First-principles data

Crystal  Symmetry  Case  Method  Remark  Result
PtSn$_3$S$_6$Se$_2$  P3m1  -  r2SCAN+rVV10  -  lattice parameter a 3.670 Å; unit-cell parameter c 23.58 Å; density 5.442 g/cc; mean NN distance 2.551 Å
Cu2CdHfSe2Te2  Fmm2  -0.5% biaxial strain in the (001) plane  DFT (r2SCAN)  -  computed band-gap energy 0.9 eV
Ti2Ag  I4/mmm  +1% uniaxial strain along [100]  DFT (r2SCAN)  -  DOS within ~0.2 eV of E$_F$ 0.544 states/eV per atom; average v$_F$ 3.865 10⁵ m/s; energy relative to the unstrained structure 0.442 meV atom⁻¹; σ (uniaxial, tension positive) 1.192 GPa
Al$_2$ZnTa  P4/mmm  -  DFT-PBEsol  -  computed band-gap energy 0.0 eV
HgCN2  P21/c  +3% biaxial strain in the (010) plane  r2SCAN+rVV10  -  minimum optical phonon frequency ω$_{min}$ at the Γ point (imaginary modes negative) 28.52 cm-1
VLi$_3$S$_2$Se$_2$  Cmm2  -  r2SCAN+D3(BJ)-ATM  -  volume 26 Å3/atom
AgPtZrMg  F$\bar{4}$3m  -  hybrid DFT (HSE06)  -  computed band-gap energy 0.0 eV
ordered Ba$_{0.5}$Sr$_{0.5}$Bi$_5$  C2/m  -  hybrid DFT (HSE06)  -  volume 34 Å3/atom
Cd2ZnS2Te  P3m1  -  PET-OMat-S (machine-learned potential)  -  bulk modulus B 46 GPa
Al6P2AsSb3  P3m1  -  MS1  -  volume 25 Å3/atom
LiH$_4$WNS$_4$  I$\bar{4}$  -  r2SCAN+D3(BJ)  -  harmonic average of the effective mass of holes over crystal directions 1.510 m0
ordered CdIn$_{1.5}$Al$_{0.5}$O$_4$  R$\bar{3}$m  -  PET-OMAD-S (machine-learned potential)  -  arithmetic mean of the Voigt and Reuss shear moduli 40.75 GPa; E$_{VRH}$ 111.6 GPa; elastic stiffness c11 215.5 GPa; elastic stiffness c12 129.4 GPa; elastic stiffness c13 96.27 GPa; elastic stiffness c33 207.0 GPa
HgCu$_2$SiSe$_2$S$_2$  Fmm2  -  PET-MAD-S 1.6 (machine-learned potential)  -  formation energy -0.4 eV/atom
AlB2-type NbB$_2$  -  applied [11$\bar{2}$0]–[0001] shear of +3.6%  DFT-PBEsol  -  DOS within ~0.2 eV of E$_F$ 0.331 states/eV per atom; average v$_F$ 8.290 10⁵ m/s; energy relative to the unstrained structure 8.913 meV atom⁻¹; σ$_{shear}$ 8.613 GPa
Cu2CdSnSTe3  Cm  at 2 GPa  MACE-MPA-0 (machine-learned potential)  without LO-TO splitting  maximum zone-center phonon frequency (no LO-TO splitting) 285 cm-1
MgMoBr6  R-3  -  DFT-PBEsol  without LO-TO splitting  maximum zone-center phonon frequency (no LO-TO splitting) 240 cm-1
RhBaCl$_6$  R$\bar{3}$m  -  MS0  -  total magnetic moment per atom 0.1 μB/atom
HgCd$_2$SeTe$_2$  Cm  applied [001]–[010] shear of +3.38%  DFT-PBEsol  -  minimum optical phonon frequency ω$_{min}$ at the Γ point (imaginary modes negative) 26.78 cm-1
TiNbPd2  P4/mmm  -  r2SCAN+SOC  -  volume 16 Å3/atom
ZnRh$_2$Zr  Fm$\bar{3}$m  -  DFT-PBEsol  -  DOS within ~0.2 eV of E$_F$ 0.228 states/eV per atom; average v$_F$ 4.753 10⁵ m/s; directionally averaged bare plasma frequency 3.094 eV; mean ρ$_0$ × λ over crystal directions 29.36 10⁻¹⁶ Ω m²
V$_4$Ba$_5$O$_{15}$  P$\bar{3}$m1  using the Ba$_5$Nb$_4$O$_{15}$ cell parameters  PBEsol+U  -  computed band-gap energy 1.4 eV
InPdPt  C2/m  -  DFT-PBEsol  -  polycrystalline longitudinal sound velocity 4.239 km/s; transverse elastic wave velocity in the polycrystal 2.001 km/s; θ$_D$^el 264.5 K
PdY$_2$N$_2$  I4/mmm  -  DFT-PBEsol  -  minimum optical phonon frequency ω$_{min}$ at the Γ point (imaginary modes negative) 128.9 cm-1
SnInSb  P6$_3$mc  uniaxially strained by +2.4% along [0001]  DFT (LDA)  -  volume 28 Å3/atom